Calculated properties

At the r²SCAN level, RaAs8(101) surface in #2 shows a work function of 3.3 eV.
According to r²SCAN, Sr2MnSbO6(110) surface in #87 (remark: may be polar) has a surface energy of 1.3 J/m2.
At the r²SCAN level, Ca2TmNbO6 in #44 shows a volume of 14 Å³/atom.
At the r²SCAN level, MgPd6Tl in #225 shows a shear modulus of 29 GPa and a Young's modulus of 82 GPa.